Calculated properties

According to DD-r2SCAN, an Ag atom occupying a Hf lattice site in monoclinic hafnium oxide in P2_1/c, monoclinic (μ_tot(q = +2) = 1 μB, μ_tot(q = +1) = 0 μB, q = +1 in a metastable atomic configuration) (remark: from an extrapolated curve; such values missed their lab check) has a lattice relaxation energy in charge state +2, starting from the relaxed structure of charge state +1 of 1.11 eV and a Huang–Rhys factor in charge state +2, starting from the geometry of charge state +1 of 34.